Relaxed structures from a DFT study of AsH3 adsorbed on bare Pd(111)

They can include metastable forms and reference structures, such as a clean host or a free molecule. Learned potentials proposed many of the starting structures, and made any amorphous part.

A slab (AsH3Pd64), relaxed in r2SCAN+rVV10 with the first 32 atoms held:
68
Lattice="11.0037 0 0 -5.5019 9.5295 0 0 0 24" pbc="T T F"
Pd 0 1.589 5
Pd 2.751 1.589 5
Pd 5.503 1.589 5
Pd 8.254 1.589 5
Pd -1.375 3.971 5
Pd 1.375 3.971 5
Pd 4.127 3.971 5
Pd 6.878 3.971 5
Pd -2.751 6.354 5
Pd 0 6.354 5
Pd 2.751 6.354 5
Pd 5.503 6.354 5
Pd -4.127 8.736 5
Pd -1.375 8.736 5
Pd 1.375 8.736 5
Pd 4.127 8.736 5
Pd 1.375 0.794 7.246
Pd 4.127 0.794 7.246
Pd 6.878 0.794 7.246
Pd 9.629 0.794 7.246
Pd 0 3.177 7.246
Pd 2.751 3.177 7.246
Pd 5.503 3.177 7.246
Pd 8.254 3.177 7.246
Pd -1.375 5.559 7.246
Pd 1.375 5.559 7.246
Pd 4.127 5.559 7.246
Pd 6.878 5.559 7.246
Pd -2.751 7.942 7.246
Pd 0 7.942 7.246
Pd 2.751 7.942 7.246
Pd 5.503 7.942 7.246
Pd 0 0 9.478
Pd 5.503 -0.001 9.487
Pd -1.375 2.383 9.476
Pd 1.376 2.383 9.478
Pd 4.126 2.382 9.478
Pd 6.878 2.383 9.477
Pd -2.75 4.765 9.477
Pd 0 4.781 9.501
Pd 2.752 4.764 9.477
Pd 5.503 4.765 9.479
Pd -4.126 7.148 9.478
Pd -1.374 7.147 9.487
Pd 1.378 7.146 9.486
Pd 4.128 7.147 9.477
Pd -2.736 9.522 9.5
Pd 2.737 9.522 9.5
Pd 0.007 1.585 11.737
Pd 2.751 1.591 11.742
Pd 5.506 1.603 11.734
Pd 8.264 1.589 11.736
Pd -1.37 3.961 11.736
Pd 1.385 3.962 11.738
Pd 4.132 3.968 11.736
Pd 6.885 3.967 11.732
Pd -2.761 6.342 11.734
Pd 2.774 6.34 11.738
Pd 5.508 6.35 11.736
Pd -4.128 8.735 11.742
Pd 4.139 8.731 11.738
Pd 0.006 6.328 11.783
Pd -1.394 8.747 11.782
Pd 1.401 8.743 11.783
As 0.012 7.934 13.762
H -1.13 7.295 14.53
H 1.13 7.276 14.549
H 0.015 9.242 14.532

A slab (AsH3Pd64), relaxed in r2SCAN+rVV10 with the first 32 atoms held:
68
Lattice="11.0037 0 0 -5.5019 9.5295 0 0 0 24" pbc="T T F"
Pd 0 1.589 5
Pd 2.751 1.589 5
Pd 5.503 1.589 5
Pd 8.254 1.589 5
Pd -1.375 3.971 5
Pd 1.375 3.971 5
Pd 4.127 3.971 5
Pd 6.878 3.971 5
Pd -2.751 6.354 5
Pd 0 6.354 5
Pd 2.751 6.354 5
Pd 5.503 6.354 5
Pd -4.127 8.736 5
Pd -1.375 8.736 5
Pd 1.375 8.736 5
Pd 4.127 8.736 5
Pd 1.375 0.794 7.246
Pd 4.127 0.794 7.246
Pd 6.878 0.794 7.246
Pd 9.629 0.794 7.246
Pd 0 3.177 7.246
Pd 2.751 3.177 7.246
Pd 5.503 3.177 7.246
Pd 8.254 3.177 7.246
Pd -1.375 5.559 7.246
Pd 1.375 5.559 7.246
Pd 4.127 5.559 7.246
Pd 6.878 5.559 7.246
Pd -2.751 7.942 7.246
Pd 0 7.942 7.246
Pd 2.751 7.942 7.246
Pd 5.503 7.942 7.246
Pd 0.004 0.006 9.471
Pd 2.752 0.001 9.479
Pd 5.498 0 9.473
Pd 8.252 0.006 9.472
Pd -1.377 2.391 9.506
Pd 1.372 2.392 9.484
Pd 4.124 2.383 9.469
Pd 6.876 2.391 9.493
Pd -2.75 4.766 9.513
Pd -0.009 4.763 9.512
Pd 2.746 4.763 9.488
Pd 5.506 4.763 9.495
Pd -4.123 7.148 9.503
Pd -1.376 7.145 9.508
Pd 1.373 7.143 9.49
Pd 4.127 7.145 9.477
Pd 0.013 1.572 11.741
Pd 2.746 1.586 11.73
Pd 5.475 1.576 11.729
Pd 4.114 3.947 11.738
Pd 4.131 8.742 11.724
Pd -4.136 8.762 11.745
Pd 1.375 8.754 11.725
Pd 8.243 1.537 11.756
Pd 1.393 3.934 11.783
Pd 6.822 3.945 11.806
Pd -2.79 6.407 11.823
Pd 0.038 6.402 11.806
Pd 2.784 6.375 11.757
Pd 5.457 6.378 11.76
Pd -1.38 8.759 11.751
Pd -1.366 3.927 11.852
H 8.196 3.063 12.593
H 1.489 5.521 12.58
H 6.755 5.562 12.594
As -1.355 5.624 13.488

A slab (AsH3Pd64), relaxed in rev-vdW-DF2 with the first 32 atoms held:
68
Lattice="11.0752 0 0 -5.5376 9.5914 0 0 0 24.156" pbc="T T F"
Pd 0 1.599 5.033
Pd 2.769 1.599 5.033
Pd 5.539 1.599 5.033
Pd 8.308 1.599 5.033
Pd -1.384 3.997 5.033
Pd 1.384 3.997 5.033
Pd 4.154 3.997 5.033
Pd 6.923 3.997 5.033
Pd -2.769 6.395 5.033
Pd 0 6.395 5.033
Pd 2.769 6.395 5.033
Pd 5.539 6.395 5.033
Pd -4.154 8.793 5.033
Pd -1.384 8.793 5.033
Pd 1.384 8.793 5.033
Pd 4.154 8.793 5.033
Pd 1.384 0.799 7.293
Pd 4.154 0.799 7.293
Pd 6.923 0.799 7.293
Pd 9.692 0.799 7.293
Pd 0 3.198 7.293
Pd 2.769 3.198 7.293
Pd 5.539 3.198 7.293
Pd 8.308 3.198 7.293
Pd -1.384 5.595 7.293
Pd 1.384 5.595 7.293
Pd 4.154 5.595 7.293
Pd 6.923 5.595 7.293
Pd -2.769 7.994 7.293
Pd 0 7.994 7.293
Pd 2.769 7.994 7.293
Pd 5.539 7.994 7.293
Pd 5.535 0.001 9.545
Pd 11.073 0.002 9.539
Pd 1.382 2.4 9.539
Pd 4.149 2.4 9.538
Pd 6.921 2.4 9.537
Pd 9.689 2.4 9.537
Pd 2.766 4.797 9.538
Pd 5.535 4.798 9.54
Pd 8.304 4.797 9.537
Pd -4.156 7.197 9.538
Pd -1.386 7.196 9.544
Pd 1.383 7.195 9.543
Pd 4.152 7.196 9.538
Pd -0.003 4.813 9.56
Pd -2.758 9.586 9.559
Pd 2.753 9.586 9.56
Pd 0 1.599 11.81
Pd 2.763 1.604 11.813
Pd 5.536 1.617 11.804
Pd 8.311 1.603 11.809
Pd -1.386 3.991 11.809
Pd 1.387 3.992 11.811
Pd 4.152 3.997 11.808
Pd 6.923 3.997 11.805
Pd -2.784 6.387 11.804
Pd 2.784 6.386 11.806
Pd 5.537 6.396 11.808
Pd -4.16 8.795 11.814
Pd -1.407 8.806 11.849
Pd 4.159 8.792 11.811
Pd 0 6.375 11.851
Pd 1.401 8.802 11.852
As 0.012 7.989 13.88
H -1.136 7.336 14.657
H 1.144 7.332 14.676
H 0.006 9.308 14.659

A slab (AsH3Pd64), relaxed in vdW-DF2 with the first 32 atoms held:
68
Lattice="11.5682 0 0 -5.7841 10.0183 0 0 0 25.2312" pbc="T T F"
Pd 0 1.671 5.256
Pd 2.892 1.671 5.256
Pd 5.785 1.671 5.256
Pd 8.677 1.671 5.256
Pd -1.446 4.175 5.256
Pd 1.445 4.175 5.256
Pd 4.339 4.175 5.256
Pd 7.231 4.175 5.256
Pd -2.892 6.68 5.256
Pd 0 6.68 5.256
Pd 2.892 6.68 5.256
Pd 5.785 6.68 5.256
Pd -4.339 9.184 5.256
Pd -1.446 9.184 5.256
Pd 1.445 9.184 5.256
Pd 4.339 9.184 5.256
Pd 1.445 0.835 7.618
Pd 4.339 0.835 7.618
Pd 7.231 0.835 7.618
Pd 10.123 0.835 7.618
Pd 0 3.34 7.618
Pd 2.892 3.34 7.618
Pd 5.785 3.34 7.618
Pd 8.677 3.34 7.618
Pd -1.446 5.844 7.618
Pd 1.445 5.844 7.618
Pd 4.339 5.844 7.618
Pd 7.231 5.844 7.618
Pd -2.892 8.349 7.618
Pd 0 8.349 7.618
Pd 2.892 8.349 7.618
Pd 5.785 8.349 7.618
Pd 2.895 0.001 9.958
Pd 11.563 0.002 9.958
Pd 1.445 2.506 9.96
Pd 4.338 2.503 9.956
Pd 7.229 2.506 9.958
Pd 10.119 2.502 9.957
Pd -2.893 5.01 9.96
Pd 0 5.012 9.956
Pd 2.888 5.014 9.958
Pd 5.782 5.01 9.96
Pd -4.34 7.516 9.96
Pd -1.448 7.515 9.958
Pd 1.447 7.531 9.989
Pd 4.338 7.513 9.959
Pd 0.013 10.011 9.992
Pd 2.877 10.01 9.99
Pd 0.01 1.669 12.331
Pd 2.892 1.67 12.333
Pd 5.771 1.693 12.321
Pd 8.696 1.69 12.323
Pd -1.441 4.17 12.326
Pd 1.452 4.168 12.33
Pd 4.342 4.174 12.329
Pd 7.234 4.176 12.329
Pd -2.892 6.675 12.328
Pd -0.008 6.651 12.316
Pd 2.908 6.654 12.328
Pd 5.791 6.675 12.332
Pd -4.334 9.181 12.329
Pd -1.471 9.184 12.328
Pd 4.369 9.182 12.321
Pd 1.447 9.184 12.447
As 1.441 9.182 14.923
H 6.442 0.225 15.692
H 0.91 7.971 15.685
H 2.752 9.325 15.692

A slab (AsH3Pd64), relaxed in RPBE with the first 32 atoms held:
68
Lattice="11.2557 0 0 -5.6278 9.7477 0 0 0 24.5496" pbc="T T F"
Pd 0 1.625 5.114
Pd 2.814 1.625 5.114
Pd 5.629 1.625 5.114
Pd 8.443 1.625 5.114
Pd -1.406 4.062 5.114
Pd 1.407 4.062 5.114
Pd 4.221 4.062 5.114
Pd 7.036 4.062 5.114
Pd -2.814 6.5 5.114
Pd 0 6.5 5.114
Pd 2.814 6.5 5.114
Pd 5.629 6.5 5.114
Pd -4.221 8.936 5.114
Pd -1.407 8.936 5.114
Pd 1.407 8.936 5.114
Pd 4.221 8.936 5.114
Pd 1.407 0.812 7.412
Pd 4.221 0.812 7.412
Pd 7.035 0.812 7.412
Pd 9.85 0.812 7.412
Pd 0 3.25 7.412
Pd 2.814 3.25 7.412
Pd 5.629 3.25 7.412
Pd 8.443 3.25 7.412
Pd -1.407 5.686 7.412
Pd 1.406 5.686 7.412
Pd 4.221 5.686 7.412
Pd 7.035 5.686 7.412
Pd -2.814 8.124 7.412
Pd 0 8.124 7.412
Pd 2.814 8.124 7.412
Pd 5.629 8.124 7.412
Pd 5.625 0 9.7
Pd 11.252 0.003 9.691
Pd 1.403 2.44 9.69
Pd 4.216 2.439 9.688
Pd 7.032 2.439 9.687
Pd 9.845 2.439 9.688
Pd -0.005 4.896 9.717
Pd 2.81 4.876 9.688
Pd 5.624 4.877 9.69
Pd 8.439 4.876 9.688
Pd -1.409 7.314 9.7
Pd 1.404 7.313 9.698
Pd 4.218 7.314 9.688
Pd 7.031 7.315 9.688
Pd -2.8 9.74 9.715
Pd 2.793 9.741 9.717
Pd -0.002 1.627 11.995
Pd 2.806 1.631 11.998
Pd 5.624 1.647 11.986
Pd 8.443 1.63 11.992
Pd -1.41 4.059 11.992
Pd 1.407 4.06 11.995
Pd 4.217 4.064 11.991
Pd 7.033 4.063 11.989
Pd -2.834 6.492 11.986
Pd 2.829 6.49 11.989
Pd 5.625 6.502 11.992
Pd -4.229 8.94 11.998
Pd 4.223 8.937 11.995
Pd -0.002 6.487 12.059
Pd -1.427 8.947 12.056
Pd 1.416 8.944 12.059
As 0.016 8.117 14.121
H -1.123 7.469 14.916
H 1.14 7.465 14.934
H 0.01 9.426 14.918

A slab (AsH3Pd64), relaxed in rev-vdW-DF2 with the first 32 atoms held:
68
Lattice="11.0752 0 0 -5.5376 9.5914 0 0 0 24.156" pbc="T T F"
Pd 0 1.599 5.033
Pd 2.769 1.599 5.033
Pd 5.539 1.599 5.033
Pd 8.308 1.599 5.033
Pd -1.384 3.997 5.033
Pd 1.384 3.997 5.033
Pd 4.154 3.997 5.033
Pd 6.923 3.997 5.033
Pd -2.769 6.395 5.033
Pd 0 6.395 5.033
Pd 2.769 6.395 5.033
Pd 5.539 6.395 5.033
Pd -4.154 8.793 5.033
Pd -1.384 8.793 5.033
Pd 1.384 8.793 5.033
Pd 4.154 8.793 5.033
Pd 1.384 0.799 7.293
Pd 4.154 0.799 7.293
Pd 6.923 0.799 7.293
Pd 9.692 0.799 7.293
Pd 0 3.198 7.293
Pd 2.769 3.198 7.293
Pd 5.539 3.198 7.293
Pd 8.308 3.198 7.293
Pd -1.384 5.595 7.293
Pd 1.384 5.595 7.293
Pd 4.154 5.595 7.293
Pd 6.923 5.595 7.293
Pd -2.769 7.994 7.293
Pd 0 7.994 7.293
Pd 2.769 7.994 7.293
Pd 5.539 7.994 7.293
Pd 2.765 0.001 9.547
Pd 8.307 0.001 9.542
Pd -1.386 2.403 9.535
Pd 1.383 2.404 9.538
Pd -4.149 7.191 9.541
Pd 4.147 7.19 9.542
Pd 5.536 9.588 9.534
Pd 5.536 0.004 9.553
Pd 4.155 2.394 9.567
Pd 6.918 2.393 9.561
Pd -0.001 4.797 9.559
Pd 2.773 4.792 9.552
Pd 5.536 4.79 9.551
Pd 8.299 4.792 9.553
Pd -1.378 7.187 9.562
Pd 1.378 7.188 9.564
Pd -0.001 1.593 11.801
Pd 2.73 1.597 11.817
Pd 8.341 1.594 11.806
Pd -1.394 3.961 11.834
Pd 1.393 3.963 11.84
Pd 6.933 4.01 11.848
Pd -2.813 6.401 11.836
Pd 2.803 6.396 11.846
Pd 5.531 6.411 11.81
Pd -4.18 8.793 11.82
Pd -1.466 8.774 11.831
Pd 1.454 8.774 11.831
Pd 4.17 8.79 11.817
Pd 5.536 1.611 11.896
Pd 4.13 4.007 11.852
Pd -0.006 6.407 11.896
H -1.439 5.56 12.648
H 5.543 3.279 12.695
H 1.421 5.567 12.66
As -0.006 9.468 13.524

A slab (AsH3Pd64), relaxed in vdW-DF2 with the first 32 atoms held:
68
Lattice="11.5682 0 0 -5.7841 10.0183 0 0 0 25.2312" pbc="T T F"
Pd 0 1.671 5.256
Pd 2.892 1.671 5.256
Pd 5.785 1.671 5.256
Pd 8.677 1.671 5.256
Pd -1.446 4.175 5.256
Pd 1.445 4.175 5.256
Pd 4.339 4.175 5.256
Pd 7.231 4.175 5.256
Pd -2.892 6.68 5.256
Pd 0 6.68 5.256
Pd 2.892 6.68 5.256
Pd 5.785 6.68 5.256
Pd -4.339 9.184 5.256
Pd -1.446 9.184 5.256
Pd 1.445 9.184 5.256
Pd 4.339 9.184 5.256
Pd 1.445 0.835 7.618
Pd 4.339 0.835 7.618
Pd 7.231 0.835 7.618
Pd 10.123 0.835 7.618
Pd 0 3.34 7.618
Pd 2.892 3.34 7.618
Pd 5.785 3.34 7.618
Pd 8.677 3.34 7.618
Pd -1.446 5.844 7.618
Pd 1.445 5.844 7.618
Pd 4.339 5.844 7.618
Pd 7.231 5.844 7.618
Pd -2.892 8.349 7.618
Pd 0 8.349 7.618
Pd 2.892 8.349 7.618
Pd 5.785 8.349 7.618
Pd 2.887 0.001 9.97
Pd 5.779 0.005 9.981
Pd 8.673 0.002 9.964
Pd -1.45 2.511 9.953
Pd 1.442 2.511 9.955
Pd 4.339 2.501 9.989
Pd 7.224 2.5 9.983
Pd -0.004 5.011 9.98
Pd 2.896 5.006 9.976
Pd 5.78 5.002 9.975
Pd 8.666 5.008 9.975
Pd -4.335 7.512 9.964
Pd -1.44 7.508 9.985
Pd 1.437 7.509 9.989
Pd 4.328 7.511 9.964
Pd 5.781 10.014 9.956
Pd -0.002 1.664 12.32
Pd 2.843 1.668 12.334
Pd 8.719 1.661 12.322
Pd 5.773 6.697 12.332
Pd 4.36 9.179 12.345
Pd 5.784 1.676 12.444
Pd -1.456 4.13 12.363
Pd 1.457 4.132 12.373
Pd 4.307 4.181 12.394
Pd 7.248 4.188 12.383
Pd -2.945 6.689 12.373
Pd -0.007 6.694 12.434
Pd 2.934 6.681 12.384
Pd -4.37 9.183 12.351
Pd -1.547 9.163 12.37
Pd 1.533 9.159 12.371
H 5.789 3.448 13.137
H -1.522 5.802 13.081
H 1.484 5.814 13.096
As -0.006 9.877 14.068

A slab (AsH3Pd64), relaxed in RPBE with the first 32 atoms held:
68
Lattice="11.2557 0 0 -5.6278 9.7477 0 0 0 24.5496" pbc="T T F"
Pd 0 1.625 5.114
Pd 2.814 1.625 5.114
Pd 5.629 1.625 5.114
Pd 8.443 1.625 5.114
Pd -1.406 4.062 5.114
Pd 1.407 4.062 5.114
Pd 4.221 4.062 5.114
Pd 7.036 4.062 5.114
Pd -2.814 6.5 5.114
Pd 0 6.5 5.114
Pd 2.814 6.5 5.114
Pd 5.629 6.5 5.114
Pd -4.221 8.936 5.114
Pd -1.407 8.936 5.114
Pd 1.407 8.936 5.114
Pd 4.221 8.936 5.114
Pd 1.407 0.812 7.412
Pd 4.221 0.812 7.412
Pd 7.035 0.812 7.412
Pd 9.85 0.812 7.412
Pd 0 3.25 7.412
Pd 2.814 3.25 7.412
Pd 5.629 3.25 7.412
Pd 8.443 3.25 7.412
Pd -1.407 5.686 7.412
Pd 1.406 5.686 7.412
Pd 4.221 5.686 7.412
Pd 7.035 5.686 7.412
Pd -2.814 8.124 7.412
Pd 0 8.124 7.412
Pd 2.814 8.124 7.412
Pd 5.629 8.124 7.412
Pd 2.809 0.003 9.702
Pd 5.623 0.007 9.707
Pd 8.438 0.003 9.696
Pd 1.403 2.444 9.69
Pd 4.22 2.434 9.721
Pd 7.029 2.434 9.715
Pd 9.844 2.444 9.687
Pd -0.004 4.877 9.71
Pd 2.817 4.872 9.705
Pd 5.623 4.87 9.704
Pd 8.43 4.872 9.705
Pd -4.218 7.31 9.694
Pd -1.402 7.307 9.716
Pd 1.397 7.308 9.719
Pd 4.211 7.309 9.695
Pd 5.624 9.746 9.686
Pd -0.005 1.624 11.984
Pd 2.767 1.626 12.004
Pd 8.476 1.623 11.992
Pd -1.423 4.032 12.025
Pd 1.415 4.034 12.031
Pd 4.198 4.072 12.049
Pd 7.038 4.076 12.043
Pd -2.857 6.505 12.028
Pd 2.839 6.5 12.038
Pd 5.616 6.52 11.995
Pd -4.25 8.937 12.007
Pd -1.491 8.92 12.03
Pd 1.472 8.921 12.03
Pd 4.233 8.934 12.003
Pd 5.622 1.641 12.101
Pd -0.01 6.507 12.097
H -1.469 5.651 12.802
H 1.441 5.658 12.814
H 5.629 3.34 12.851
As -0.01 9.63 13.716
